First-principles data

Ca2O7V2 (space group C2/m, no. 12), electrons as charge carriers by r2SCAN+SOC => Seebeck coefficient at 600 K (doping 1e+18 per cm³) -803 μV/K, Seebeck coefficient at 600 K (doping 1e+19 per cm³) -605 μV/K, Seebeck coefficient at 600 K (doping 1e+20 per cm³) -407 μV/K, Seebeck coefficient at 600 K (doping 1e+21 per cm³) -214 μV/K
ErO8P2Rb3 (space group P-3m1, no. 164), positive charge carriers (holes) by r2SCAN+SOC (remark: The holes are so heavy that they may hop rather than move in bands, which the calculation assumes) => Seebeck coefficient at 600 K (doping 1e+18 per cm³) 840 μV/K, Seebeck coefficient at 600 K (doping 1e+19 per cm³) 642 μV/K, Seebeck coefficient at 600 K (doping 1e+20 per cm³) 443 μV/K, Seebeck coefficient at 600 K (doping 1e+21 per cm³) 244 μV/K
CuS7SiY3 (space group P63, no. 173), positive charge carriers (holes) by HSE06+SOC => Seebeck coefficient at 600 K (doping 1e+18 per cm³) 673 μV/K, Seebeck coefficient at 600 K (doping 1e+19 per cm³) 475 μV/K, Seebeck coefficient at 600 K (doping 1e+20 per cm³) 280 μV/K, Seebeck coefficient at 600 K (doping 1e+21 per cm³) 106 μV/K
InIrSe3 (space group R-3, no. 148), positive charge carriers (holes) by r2SCAN+SOC (remark: The undoped crystal's own electrons and holes change the coefficient by 10 μV/K or more up to 10¹⁸ per cm³ at 300 K, up to 10²⁰ at 600 K and up to 10²⁰ at 900 K, and the second set's often at heavier doping and lower temperature too. Those values, of which some even have their sign reversed, hang on the gap, and on giving electrons and holes the same relaxation time. r2SCAN usually makes a gap too narrow. HSE06 gives these bands a gap of 0.73 eV) => Seebeck coefficient at 600 K (doping 1e+18 per cm³) -140 μV/K, Seebeck coefficient at 600 K (doping 1e+19 per cm³) 134 μV/K, Seebeck coefficient at 600 K (doping 1e+20 per cm³) 352 μV/K, Seebeck coefficient at 600 K (doping 1e+21 per cm³) 163 μV/K
SrGeO3 (space group Pm-3m), electrons by HSE06+SOC => Seebeck coefficient at 600 K (doping 1e+18 per cm³) -378 μV/K, Seebeck coefficient at 600 K (doping 1e+19 per cm³) -190 μV/K, Seebeck coefficient at 600 K (doping 1e+20 per cm³) -59 μV/K
wurtzite BeS, positive charge carriers (holes) by r2SCAN+SOC => Seebeck coefficient at 600 K (doping 1e+18 per cm³) 638 μV/K, Seebeck coefficient at 600 K (doping 1e+19 per cm³) 441 μV/K, Seebeck coefficient at 600 K (doping 1e+20 per cm³) 252 μV/K, Seebeck coefficient at 600 K (doping 1e+21 per cm³) 102 μV/K
AgGaTe4Zn2 (space group I-42m, no. 121), electrons as charge carriers by HSE06+SOC => Seebeck coefficient at 600 K (doping 1e+18 per cm³) -310 μV/K, Seebeck coefficient at 600 K (doping 1e+19 per cm³) -138 μV/K, Seebeck coefficient at 600 K (doping 1e+20 per cm³) -85 μV/K
Ga3AlSb4 (space group P-43m), holes by r2SCAN+SOC (remark: The undoped crystal's own electrons and holes change the coefficient by 10 μV/K or more up to 10¹⁸ per cm³ at 600 K and up to 10¹⁹ at 900 K, and the second set's often at heavier doping and lower temperature too. Those values, of which some even have their sign reversed, hang on the gap, and on giving electrons and holes the same relaxation time. r2SCAN usually makes a gap too narrow. HSE06 gives these bands a gap of 0.83 eV) => Seebeck coefficient at 600 K (doping 1e+18 per cm³) 457 μV/K, Seebeck coefficient at 600 K (doping 1e+19 per cm³) 300 μV/K, Seebeck coefficient at 600 K (doping 1e+20 per cm³) 134 μV/K